Task: estimate the DFT (PBEsol) result for monoclinic P21/c Hf0.5Zr0.5O2 doped with 12.5% Sn on the cation sites (stress-free, one quasi-random Hf14Zr14Sn4O64 cell) (remark: not checked against measurements).
Answer: total energy relative to the ferroelectric orthorhombic phase (Pca21) -44.7 meV per formula unit

Task: estimate the RPBE//rev-vdW-DF2 result for the surface reaction Mo(C2H5)I3_ads → Mo(C2H4)I3_ads + H_ads on single-crystal Mo(110) (remark: this method puts whole depositions too far uphill).
Answer: ΔE_rxn (species adsorbed separately) -0.38 eV

Task: estimate the LAK + Boltzmann transport with a constant mean free path result for the Al-Ir compound Al3Ir [P63/mmc] (r2SCAN structure) (remark: not checked against measurements).
Answer: orbital contribution to the transverse MR ratio (3-axis avg., B·λ = 100 T·nm) 0.40 %, orbital contribution to the transverse MR ratio (3-axis avg., B·λ = 1000 T·nm) 24 %, longitudinal orbital MR (three-axis average, field × mean free path = 100 T nm) 0.081 % and longitudinal orbital MR (three-axis average, field × mean free path = 1000 T nm) 2.9 %

Task: estimate the r2SCAN+rVV10 result for a C atom (in C5H8O2; bonded to 3 H and C; one of 2 alike) of reacted acetylacetone (enol) (inserted into a surface Ge-Si bond) on Si0.5Ge0.5(100) with Si–OH and Ge–H on every dimer, alternating sides along the dimer row (coverage 0.82 per nm²) (remark: one random arrangement of the alloy; other products may be lower).
Answer: interatomic distance between bonded C and H atoms 1.09 Å, bonded C–C distance 1.52 Å and height above the topmost non-hydrogen atom of the adsorbate-free surface 0.9 Å

Q: What does RPBE give for a single Pt adatom on unpassivated W-terminated WC(0001) (unreacted with the surface) (remark: the same calculation in r2SCAN+rVV10 missed its lab check)?
A: The energy released on adsorbing a free atom from vacuum (positive if exothermic) is 5.69 eV.

Q: What does r2SCAN meta-GGA give for Cl segregated at the Σ7 (321)[-111] symmetric tilt grain boundary in fcc Cu (one solute atom per 0.96 nm²) (remark: this method missed its lab check)?
A: The segregation energy at the most stable site, relative to a substitutional site in bulk Cu (negative = favorable segregation) is -1.03 eV.

Q: What does rev-vdW-DF2 give for Al in place of one Si atom 4.5 Å below the Mo/Si-terminated tetragonal MoSi2(110) surface?
A: The height h of Al above the top atoms of the bare surface is -4.54 Å, the off-centre displacement of the aluminum atom is 0.03 Å, the nearest-neighbor Al–Si distance is 2.60 Å, the nearest-neighbor Al–Mo distance is 2.65 Å, the Al Bader charge is 1.69 e and the max. host atom displacement is 0.06 Å.

Task: estimate the RPBE at r2SCAN's lattice result for the (Si_{C} + H_{i}) complex in cubic diamond (C) (charge +1, C1 symmetry, local vibrational mode: the highest of 2, an asymmetric C-H-C stretch) (remark: rough, as the stretch pulls hard on its neighbours).
Answer: harmonic wavenumber for a supercell of 96 lattice sites with single-k-point sampling 2988 1/cm

Q: What does ωB97M-V/SMD//B3LYP-D4 with no outer waters give for the singly charged C4H5O4 anion in the aqueous phase (singlet, protonated at carboxyl O; ligand, in any protonation state: succinate)?
A: The ε_HOMO is -9.522 eV, the E(LUMO) (may correspond to a diffuse state) is 1.020 eV, the implicit-solvent free energy of solvation is -314.8 kJ/mol and the μ about the COM is 12.21 D.

Task: estimate the r2SCAN meta-GGA result for an O atom (bonded to 1 In, 1 Ga and 1 Zn; 3.65 Å from the defect) at an O vacancy (charge +2; the missing O was bonded to 2 Ga and 1 Zn; nearest metals Zn at 2.8 Å, Ga at 3.0 Å, Ga at 3.1 Å, Ga at 3.1 Å and Zn at 3.1 Å) in amorphous InGaZnO4 of low density (5.24 g/cm³) (remark: not checked against measurements; a learned potential made the glass; includes a lasting rearrangement of the glass; without the cell's charged background, about 0.2 eV higher per unit of positive charge; with the core hole its sign may differ).
Answer: initial-state ΔBE(O 1s) vs. the O mean in the defect-free film 0.66 eV and initial-state oxygen 1s core-electron binding energy minus that of the same atom without the defect -0.10 eV

Q: What does ωB97M-V//ωB97X-D3(BJ) give for the gas-phase dissociative electron attachment e⁻ + AlHEt2 → AlEt2 + H⁻ (remark: not checked against measurements)?
A: The thermodynamic threshold energy at 0 K is 2.91 eV.

Task: estimate the RPBE ΔSCF on r2SCAN+rVV10 geometries result for a C atom (bonded to F, and to 3 Ir of the surface) of intact adsorbed CF on uncovered (111) face of iridium (coverage 0.98 per nm²) (remark: not checked against measurements).
Answer: shift in C 1s core ionisation energy (binding energy plus adsorbate-free surface work function) relative to carbon attached to 4 H in CH4 gas 0.18 eV

Task: estimate the r2SCAN+SOC + Boltzmann transport with a constant mean free path result for zirconium arsenide (Zr7As4) [C2/m] (r2SCAN structure, axes b < c < a) (remark: not checked against measurements).
Answer: orbital contribution to the transverse MR ratio (3-axis avg., B·λ = 100 T·nm) 4.1 %, orbital contribution to the transverse MR ratio (3-axis avg., B·λ = 1000 T·nm) 92 %, longitudinal orbital MR (three-axis average, field × mean free path = 100 T nm) 2.3 % and longitudinal orbital MR (three-axis average, field × mean free path = 1000 T nm) 40 %

Q: What does r2SCAN on r2SCAN+rVV10 geometries give for a slab model of the tetragonal Hf0.5Zr0.5O2 (100) surface (P42/nmc, free-standing, 8 cation layers) (indexed on a 3.6 × 3.6 × 5.2 Å cell, Hf and Zr in alternate planes, with 3 H2O taken up on each face per 37 Å² cell) (remark: the same calculation in r2SCAN+rVV10 missed its lab check; it may have no barrier to the lower form; only metastable)?
A: The specific surface energy (mean of both faces, relative to the crystal and free H2O at 0 K) is -0.24 J m⁻².

Q: What does RPBE give for N adatom on clean Co(0001) (coverage 1.19 per nm²)?
A: The minimum N-Co distance between adsorbate N and surface Co is 1.78 Å.

Q: What does r2SCAN+rVV10 give for bis(tert-butylimido)bis(dimethylamido)molybdenum adsorbed on model native oxide of W: a-WO3, 4.1 OH nm⁻² (1.46 nm² cell) (remark: one patch of a glass that a learned potential made)?
A: The change in the surface-normal dipole moment per cell on adsorption, positive if its positive end is on the vacuum side is 0.79 e Å, the shift in the adsorption energy due to zero-point vibrations is 0.12 eV and the harmonic entropy change of adsorption, ΔS_ads(250 °C, 1 bar) is -266 J/(mol K).

Q: What does DFT (PBEsol) give for the band of the scissor of PH2 bonded to Si (one mode per cell) at the reacting site after the step PH3(g) → PH2* + H* (at the two atoms of one dimer (bare Si and bare Ge)) on clean Si(001)-(2×1) surface (2.4 nm² cell) (remark: not checked against measurements; the product may have lower forms; rough, from few k-points)?
A: The in-plane IR intensity per cell (x + y) is 37 km/mol.

Task: estimate the HSE06 hybrid DFT result for the (C_{O} + Vac_{O}) complex in monoclinic Ga2O3 (in its lowest form at each charge) (remark: its two charges lie on unlike sites or axes; not checked against measurements).
Answer: thermodynamic transition level ε(+2/0) relative to the valence band maximum at a hydrostatic volumetric strain of -1.5% 2.816 eV, thermodynamic transition level ε(+2/0) relative to the valence band maximum at a hydrostatic volumetric strain of +1.5% 2.768 eV, (+2/0) charge transition level above the VBM at -2% biaxial strain in the (001) plane 2.727 eV, (+2/0) charge transition level above the VBM at +2% biaxial strain in the (001) plane 2.740 eV, thermodynamic transition level ε(+2/0) relative to the valence band maximum, uniaxial stress along [100] giving -1% strain 2.789 eV and thermodynamic transition level ε(+2/0) relative to the valence band maximum, uniaxial stress along [100] giving +1% strain 2.788 eV

Task: estimate the r2SCAN-D4/SMD//B3LYP-D4 with no outer waters result for [FeCl2(H2O)4]+ + Cl- = [FeCl3(H2O)3] + H2O (aqueous) (remark: the same calculation in ωB97M-V/SMD missed its lab check; the method's mean absolute error on like measurements is 8.8 log units).
Answer: log10 of the stability constant at 25 °C 10.9

Q: What does PBEsol ΔSCF on r2SCAN+rVV10 geometries give for a surface Al atom (bonded to 6 Ru and 3 Al, and to Ti of the adsorbate; 0.1 Å below the adsorbate-free surface's top heavy atom; one of 2 alike) beside reacted TiCl4 (split into Cl3Ti (on Al and Ru) and Cl (on Al and Ru)) on bare RuAl(110) (coverage 1.00 per nm²) (remark: its lab check passed, but had no case like this; its calibration, in a metal, may not carry over; other products may be lower)?
A: The Al 2p3/2 core-level binding energy relative to EF (calibrated against one experimental peak) is 71.95 eV.

Task: estimate the r2SCAN meta-GGA result for Vac_{Mo} in molybdenum silicide (Mo3Si) [Pm-3n].
Answer: point-defect relaxation volume from a 128-site supercell calculation -6.0 Å3

Task: estimate the transition-state theory on r2SCAN+rVV10 result for the reaction HfCp2Me2 → Hf(C5H5)2Me* + Me* (HfCp2Me2 = bis(cyclopentadienyl)dimethylhafnium) at a full inhibitor layer of acetylacetone (enol) (bound by Hacac → C5H7O2* + ½ H2; 2.7 per nm²) on clean (110) facet of W (1.48 nm² cell, gas at 10 Pa) (remark: not checked against measurements; a product has no bond to the surface, and might desorb; from a constrained structure, not a true saddle; other bonds change too; the inhibitors move aside, over an unknown barrier; with estimated vibrations).
Answer: log10 of the net rate per site in s⁻¹ at 150 °C, ignoring competing reactions -26.5, log10 of the net rate per site in s⁻¹ at 250 °C, ignoring competing reactions -22.2 and log10 of the net rate per site in s⁻¹ at 350 °C, ignoring competing reactions -19.3

Q: What does r2SCAN meta-GGA give for Br_{O} in alpha-Al2O3 [R-3c] (charge +1)?
A: The minimum principal value of the onsite force-constant tensor Φii of the bromine atom is 11.6 eV/Å², the intermediate principal on-site spring constant k_mid of bromine is 26.7 eV/Å² and the maximum principal value of the onsite force-constant tensor Φii of the bromine atom is 36.6 eV/Å².

Task: estimate the r2SCAN on r2SCAN+rVV10 geometries result for a C atom (bonded to H, 2 C and Mg, and to Ru of the surface) of intact adsorbed MgCp2 on Ru(0001), with a quarter layer of O in hcp hollows (2×2) (coverage 0.99 per nm²) (remark: partly dissociated, with a bond stretched by over 18%).
Answer: atoms-in-molecules (AIM) charge on C in the ground state -0.27 e, Bader atomic charge q(C) in the core-hole final state, hole charge counted -1.29 e and screening electrons gained by the adsorbate with the core hole (Bader count, which overstates charge transfer) 0.51